Computed values

r2SCAN+rVV10 shifted to the HSE06 gap run on thallium tantalum sulfide Tl3TaS4 (I-43m) finished: refractive index at long wavelengths = 2.60, electronic permittivity = 6.75, refractive index at 589 nm = 2.81, Abbe number = 9.6, onset of direct absorption at 1 per μm = 3.43 eV, computed onset above band gap = 0.20 eV
r2SCAN shifted to the HSE06 gap + spin-orbit coupling run on barium lead sulfide Ba4PbS5 (I4) finished: refractive index at long wavelengths = 2.30, electronic permittivity = 5.27, refractive index at 589 nm = 2.46, birefringence at long wavelengths = 0.011, birefringence at 589 nm = 0.045, Abbe number = 9.5
r2SCAN shifted to the HSE06 gap run on SrY4Si3O13 (P6_3) finished: refractive index at long wavelengths = 1.80, electronic permittivity = 3.23, refractive index at 589 nm = 1.82, birefringence at long wavelengths = 0.013, birefringence at 589 nm = 0.014, Abbe number = 58
r2SCAN+rVV10 shifted to the HSE06 gap run on YScSe3 (Imm2) finished: refractive index at long wavelengths = 2.68, electronic permittivity = 7.16, refractive index at 589 nm = 3.03, birefringence at long wavelengths = 0.090, birefringence at 589 nm = 0.147, onset of direct absorption at 1 per μm = 2.37 eV